First-principles data

Task: estimate the PBEsol result for In2SnTe3S2 (space group P1, #1).
Answer: heat of formation -0.21 eV per atom

Task: estimate the PBEsol result for Na2BiInTe4 (space group P2/m, #10).
Answer: heat of formation -0.52 eV per atom

Task: estimate the PBEsol result for ordered Ta0.25Nb0.75Pd (space group I4/mmm, #139).
Answer: heat of formation -0.34 eV per atom

Q: What does LDA give for barium sulfate (space group I41/amd, #141)?
A: The heat of formation is -2.52 eV per atom.
Experiment gives BaSO4 (barite, Pnma) a formation enthalpy of -1465 kJ/mol, or -2.531 eV/atom (298 K).

Task: estimate the SOGGA11 result for BaSrSi8O18 (space group P312) (remark: doubtful: it includes the strain energy of another functional's geometry).
Answer: heat of formation -2.56 eV per atom

Q: What does HSE06 give for CaAuP (space group P63/mmc, #194)?
A: The heat of formation is -0.94 eV per atom.

Q: What does LDA give for CH2P4 (space group P1, #1) (remark: doubtful: it includes the strain energy of another functional's geometry)?
A: The heat of formation is 0.29 eV per atom.

Task: estimate the LDA result for KSr2InBr6 (space group R3, #146) (remark: doubtful: it includes the strain energy of another functional's geometry).
Answer: heat of formation -1.97 eV per atom